HSE06 gives orthorhombic lanthanum nickel palladium nitride La4NiPdN4 (Cmmm, no. 65) (+2.4% biaxial strain in the (001) plane) a calculated band gap of 0.00 eV.
GW (G0W0 from PBE) gives monoclinic potassium strontium zinc sulfide K2SrZn2S4 (C2/m, no. 12) a calculated band gap of 3.59 eV.
PBEsol predicts that orthorhombic thorium thallium copper selenide ThTlCuSe3 (Cmcm, no. 63) has a calculated band gap of 1.52 eV.
HSE06 gives rhombohedral aluminum nitride AlN (R3m, no. 160) a calculated band gap of 5.13 eV. As measured, AlN (wurtzite, P63mc) has a band gap of 6.28 eV (300 K).